formula & symmetry & case & functional & remark & result \\
\hline
Mg6Pt2Ag & P-3m1 & (10-10) surface, 4.0 Å film & WC & doubtful & density of states N(E) averaged over approximately E_F ± 0.2 eV 0.374 states/eV per atom \\
TaWMoSi6 & I4mm, #107 & (110) surface, 9.1 Å slab & rev-vdW-DF2 & doubtful & density of states N(E) averaged over approximately E_F ± 0.2 eV 0.511 states/eV per atom \\
Cr3Pd2 & I4/mmm & - & r2SCAN meta-GGA & - & density of states N(E) averaged over approximately E_F ± 0.2 eV 0.922 states/eV per atom \\
MgZr & - & (001)-oriented slab, roughly 10 Å in thickness, a {100} face of the cubic parent, outermost magnesium substituted with cadmium & HSE06 hybrid DFT & - & density of states N(E) averaged over approximately E_F ± 0.2 eV 0.802 states/eV per atom \\
TaCoNi2 & I-4m2, #119 & (100) surface, 3.6 Å slab & MS-PBEl & - & density of states N(E) averaged over approximately E_F ± 0.2 eV 1.280 states/eV per atom \\
SrCuGe & P-6m2, #187 & - & r2SCAN meta-GGA & - & density of states N(E) averaged over approximately E_F ± 0.2 eV 0.564 states/eV per atom; mean Fermi speed 5.137 10⁵ m/s \\
Pd2Zn3Al2 & C2/m, #12 & (100) surface, 8.7 Å slab & DFT-LDA & - & density of states N(E) averaged over approximately E_F ± 0.2 eV 0.381 states/eV per atom \\
Ti2Mo6Al & C2/m, #12 & (110) surface, 8.3 Å slab & v2-sregTM & - & density of states N(E) averaged over approximately E_F ± 0.2 eV 1.009 states/eV per atom \\
SmAu2Si2 & I4/mmm, #139 & (100) surface, 4.3 Å slab & HSE06 hybrid DFT & - & density of states N(E) averaged over approximately E_F ± 0.2 eV 0.463 states/eV per atom; spin polarization around the Fermi energy -7.43 %; maximum atom-resolved spin moment 5.915 Bohr magnetons \\
MgScZn3 & Cmcm & (001) surface, 8.7 Å film & r²SCAN+rVV10 & - & density of states N(E) averaged over approximately E_F ± 0.2 eV 0.697 states/eV per atom \\
MgYAuCu & F-43m & (110) surface, 4.7 Å film & HSE06 hybrid DFT & - & density of states N(E) averaged over approximately E_F ± 0.2 eV 0.717 states/eV per atom \\
TiWP2 & P-3m1 & (10-10) surface, 11.0 Å film & optB86b-vdW & - & density of states N(E) averaged over approximately E_F ± 0.2 eV 0.779 states/eV per atom \\